DFT results

With PET-OMat-S (machine-learned potential), we obtain for TaWIrNi5 in Amm2, #38 an atomic volume of 12.6 Å3/atom.